Task: estimate the PBE result for the (010) surface of BaSeS (space group Cc) (4.9 Å film).
Answer: γ_surf 0.36 J m⁻²

Task: estimate the PET-OMat-S (machine-learned potential) result for the (11-20) surface of Cd2AsCl (space group R3m) (4.4 Å film).
Answer: γ_surf 0.09 J m⁻²

Task: estimate the PBEsol result for rocksalt hafnium nitride (001) (space group Fm-3m) (13.6 Å thick) (remark: doubtful: it includes the strain energy of another functional's geometry).
Answer: γ_surf 1.72 J m⁻²

Task: estimate the PBEsol result for cobalt disulfide (001) (space group Pa-3) (5.4 Å thick).
Answer: γ_surf 0.63 J m⁻²

Q: What does PBE give for Ru2B3 (10-10) (space group P6_3/mmc) (10.0 Å thick) (remark: doubtful: it includes the strain energy of another functional's geometry)?
A: The γ_surf is 2.49 J m⁻².

Task: estimate the PBE result for Pb5SeTe4 (110) (space group I4/mmm) (6.4 Å thick) (remark: doubtful: it includes the strain energy of another functional's geometry).
Answer: γ_surf 0.10 J m⁻²

Task: estimate the LDA result for Nb5Te4 (001) (space group I4/m) (3.6 Å thick) (remark: doubtful: it includes the strain energy of another functional's geometry).
Answer: γ_surf 1.46 J m⁻²

Task: estimate the r2SCAN result for MgLiBi (110) (space group F-43m) (11.4 Å thick) (remark: doubtful: the reference from which the result counts may be unsound).
Answer: γ_surf 0.28 J m⁻²

Q: What does PBE give for platinum diantimonide (11-20) (space group P-3m1) (9.8 Å thick) (remark: doubtful: it includes the strain energy of another functional's geometry)?
A: The γ_surf is 0.80 J m⁻².

Q: What does PBE give for the (110) surface of galena (lead(II) sulfide) (space group Fm-3m) (10.6 Å thick)?
A: The γ_surf is 0.46 J m⁻².

Task: estimate the revPBE result for WC-type tantalum nitride (11-20) (8.8 Å thick) (remark: doubtful: it includes the strain energy of another functional's geometry).
Answer: γ_surf 2.94 J m⁻²

Task: estimate the PBE result for the (10-11) surface of rhombohedral Al4C3 (space group R-3m) (11.5 Å film).
Answer: γ_surf 1.46 J m⁻²